Within SevenNet-l3i5 (machine-learned potential), ordered Ge0.25Si0.75 (Fmm2) (-1.5% axial strain along [001] at fixed cross-section) is found to have a strain energy Es of 1.811 meV atom⁻¹ and a uniaxial tensile stress (negative in compression) of -1.750 GPa.
CoPd (P-6m2) (-0.75% [0001] uniaxial strain) was studied in r²SCAN, where its theoretical bandgap equals 0.00 eV. In experiments on unstrained Pd0.5Co0.5 (alloy), the band gap is 0 eV (metallic, no gap).
Within rev-vdW-DF2, h-BN (P6_3/mmc) (+1.5% axial strain along [0001] at fixed cross-section) is found to have an electron band mass of 0.55 m_e.
Within GGA-PBE, Na2CuF4 (P21/c) is found to have a theoretical bandgap of 1.03 eV.
B2NP (Amm2) was studied in r²SCAN+D3(BJ), where its E_f equals -0.27 eV/atom.
cubic HfO2 (P = 6 GPa) was studied in GW (G₀W₀@PBEsol), where its theoretical minimum direct energy gap equals 5.410 eV. In experiments on HfO2 (phase not stated) at ambient pressure, the smallest direct gap is 5.9 eV.
LuNbSi2 (Pmc21) (on the lattice of ScNbSi2) was studied in revPBE, where its DOS near EF (about ±0.2 eV) equals 0.238 states/eV per atom.
Within PET-OMat-S (machine-learned potential), t-ZrO2 (-1.5% [001] uniaxial strain) is found to have a strain energy Es of 2.092 meV atom⁻¹ and a uniaxial tensile stress (negative in compression) of -3.990 GPa.